Simulation summary

Crystal; Symmetry; System; Functional; Remark; Result; experiment
Ag₃Ta₅; C2/m, no. 12; +1.6% (010) biaxial strain; MACE-MPA-0 (machine-learned potential); -; volume 18.0 Å³ per atom; -
In₂Ni₄Au₃; C2/m, no. 12; ε_biax = +2% in the (001) plane, all other strains zero; HSE06 hybrid DFT; -; "electronic DOS in a window of about ±0.2 eV centered on the Fermi energy 0.306 states/eV per atom; strain energy 12.65 meV per atom; half-trace of the in-plane stress tensor (compression negative) 6.415 GPa"; -
La₆C₂BiSb; Fm-3m, no. 225; -; MACE-MPA-0 (machine-learned potential); -; volume 27.3 Å³ per atom; -
WNb2S6; P-6m2; -; GFN1-xTB (tight binding); "doubtful: it relaxed to a cell whose proportions differ from the given one's by over 8%; without LO-TO splitting"; highest optical phonon frequency at Γ 429 cm⁻¹; -
Al₂In₃As₃Sb₂; Imm2, no. 44; -; r2SCAN+D3(BJ); -; 50th-percentile optical transition energy 3.903 eV; -
InGa₂ZnBa; I-4m2, no. 119; -; PBEsol+D3; doubtful: it includes the strain energy of another functional's geometry; ΔH_f -0.41 eV atom⁻¹; -
Sc4ZrNi5; P4/mmm; +1.5% shear strain between [001] and [100]; PET-MAD-S 1.6 (machine-learned potential); -; "strain energy 0.372 meV per atom; shear stress component 0.524 GPa"; -
Co2LiSi; Fm-3m; -; BEEF-vdW; -; "electronic DOS in a window of about ±0.2 eV centered on the Fermi energy 0.525 states/eV per atom; ⟨v_F⟩ 4.139 10⁵ m/s; G_Hill 117.2 GPa; isotropic Young's modulus in the Voigt–Reuss–Hill (VRH) scheme 286.9 GPa; elastic tensor component C11 309.7 GPa; elastic tensor component C12 104.6 GPa"; -
Hg₃PI₃; Pm, no. 6; using the Hg₃AsI₃ cell parameters; DFT (PBEsol); -; bulk modulus B_0 13 GPa; -
Ga₄Zr₃; Immm, no. 71; +1% (001) biaxial strain; MACE-MPA-0 (machine-learned potential); -; volume 19.1 Å³ per atom; -
yttrium disulfide (YS₂); P2₁/c, no. 14; -; r2SCAN-L; -; electron effective mass m* 0.41 mₑ; -
HfSi₃C₄; P-43m, no. 215; ordered Imm2 structure with 50% unlike-atom pairs; DFT-LDA; -; volume 11.4 Å³ per atom; -
NiCo₃Rh; Imm2, no. 44; -; DFT (PBEsol); -; magnetic moment 0.00 μB/atom; -
NbK₃O₄; I-42m, no. 121; -; HSE06 hybrid DFT; -; calculated bandgap 5.08 eV; -
Ag₆AsPS₆; R3, no. 146; at 1 GPa; r2SCAN meta-GGA; -; (V − V_0)/V_0 -2.920 %; -
LaCaSrBaTe₄; P2/m, no. 10; -; DFT (PBEsol); -; volume 34.9 Å³ per atom; -
C₄H₅BrClN₃; P-1, no. 2; at 0.5 GPa; r2SCAN+D3(BJ); without LO-TO splitting; highest optical phonon frequency at Γ 3522 cm⁻¹; -
Tl2SnCl6; Fm-3m; +0.75% biaxial strain in the (001) plane; DFT-LDA; -; "strain energy 0.307 meV per atom; half-trace of the in-plane stress tensor (compression negative) 0.265 GPa"; -
Ba4Zr3TiO12; P4/mmm; at 2 GPa; r2SCAN meta-GGA; -; calculated bandgap 2.27 eV; -
Mo₂ZnMgO₈; P2, no. 3; [010]–[001] shear strain: +0.75%; r2SCAN meta-GGA; -; electron effective mass m* 1.45 mₑ; -
Ir₄Ni₃; I4/mmm, no. 139; -; MACE-MPA-0 (machine-learned potential); without LO-TO splitting; highest optical phonon frequency at Γ 235 cm⁻¹; -
Al₂ScLaO₆; Imm2, no. 44; -; vdW-DF-cx; -; calculated lowest direct bandgap 3.694 eV; -
MgGeSbAs; P1, no. 1; -; DFT (PBEsol); -; ΔH_f -0.06 eV atom⁻¹; -
SnNiAuAg; P3m1, no. 156; -; r2SCAN-L; -; volume 18.1 Å³ per atom; -
titanium monoselenide (TiSe); P-6m2, no. 187; -; DFT-LDA; -; ΔH_f -1.30 eV atom⁻¹; TiSe (phase not stated): formation enthalpy = -222 kJ/mol (298.15 K, provisional value, uncertainty 42 kJ/mol, phase homogeneity range uncertain, calorimetry)
Ir₂Cu₂Ag₂Ni; P1, no. 1; ordered P1 structure with 46% unlike-atom pairs; DFT (PBEsol); -; "electronic DOS in a window of about ±0.4 eV centered on the Fermi energy 0.881 states/eV per atom; energy per atom referenced to the Cm-ordered phase with 82% unlike pairs -104.3 meV per atom"; -
InCo₇; Fm-3m, no. 225; -; MACE-MPA-0 (machine-learned potential); -; volume 12.2 Å³ per atom; -
C₅H₁₂N₂S; P2₁/c, no. 14; at 0.5 GPa; MS0; doubtful; electron effective mass m* 3.48 mₑ; -
Zn₂Au₃Cu₃Ba₈; P1, no. 1; -; optPBE-vdW; doubtful: it includes the strain energy of another functional's geometry; ΔH_f -0.41 eV atom⁻¹; -
SnCdPb₂Se₄; Cmmm, no. 65; -; r2SCAN meta-GGA; -; 50th-percentile optical transition energy 2.848 eV; -
Au₂FeMn₅N₂; I4/mmm, no. 139; -; PET-OMat-S (machine-learned potential); -; lowest zone-center optical phonon frequency (negative if imaginary) 85.83 cm⁻¹; -
Ca2Li5Al2; P4/mmm; -; PET-OMAD-S (machine-learned potential); -; "elastic tensor component C44 9.77 GPa; Poisson's ratio from the Hill-averaged bulk and shear moduli 0.311; polycrystalline longitudinal sound velocity 5.132 km s⁻¹; shear sound speed (polycrystalline) 2.688 km s⁻¹; Debye temperature derived from elastic moduli 316.4 K"; -